Relaxed structures from a DFT study of the gas-phase ligand exchange IrCl(CO)3 + Al(C2H5)3 → Ir(C2H5)(CO)3 + Al(C2H5)2Cl

They can include metastable forms and fragments. Learned potentials proposed many of the starting structures.

The products' complex (1 Al, 9 C, 1 Cl, 15 H, 1 Ir and 3 O atoms, singlet), relaxed in ωB97X-D3(BJ):
30
pbc="F F F"
Ir -1.266 -0.128 0.643
C -1.84 1.608 -0.042
O -2.195 2.587 -0.481
C -1.128 0.492 2.492
O -1.114 0.834 3.573
C -0.605 -1.916 0.977
O -0.228 -2.975 1.11
Cl 1.026 2.609 1.225
Al 1.18 0.641 0.322
C -1.636 -0.85 -1.331
H -0.955 -1.669 -1.606
H -1.465 -0.068 -2.085
C -3.091 -1.335 -1.389
H -3.289 -2.148 -0.67
H -3.809 -0.527 -1.169
H -3.343 -1.724 -2.391
C 2.285 -0.586 1.393
H 3.305 -0.182 1.24
H 2.314 -1.592 0.934
C 2.013 -0.686 2.899
H 1.955 0.312 3.363
H 1.058 -1.196 3.117
H 2.793 -1.252 3.436
C 1.477 0.725 -1.618
H 2.578 0.8 -1.715
H 1.216 -0.242 -2.083
C 0.826 1.883 -2.384
H 1.059 2.855 -1.919
H 1.153 1.934 -3.437
H -0.273 1.797 -2.403

The reactants' complex (1 Al, 9 C, 1 Cl, 15 H, 1 Ir and 3 O atoms, singlet), relaxed in ωB97X-D3(BJ):
30
pbc="F F F"
Ir 0.557 2.526 -0.524
C -0.744 2.645 -1.981
O -1.515 2.766 -2.797
C 1.688 2.622 1.069
O 2.309 2.724 2.007
C 1.889 3.291 -1.584
O 2.706 3.752 -2.232
Cl -1.108 1.525 0.814
Al -0.33 -0.771 0.306
C -1.691 -1.714 1.371
H -1.623 -2.795 1.139
H -2.704 -1.414 1.043
C -1.545 -1.504 2.886
H -0.552 -1.828 3.244
H -1.642 -0.438 3.157
H -2.297 -2.055 3.477
C -0.523 -0.76 -1.665
H -0.105 -1.711 -2.048
H 0.124 0.016 -2.12
C -1.974 -0.612 -2.144
H -2.458 0.289 -1.727
H -2.587 -1.463 -1.805
H -2.075 -0.557 -3.243
C 1.523 -0.772 1.013
H 1.624 -0.072 1.863
H 1.676 -1.768 1.472
C 2.627 -0.529 -0.026
H 2.607 -1.297 -0.816
H 2.499 0.435 -0.551
H 3.646 -0.532 0.403
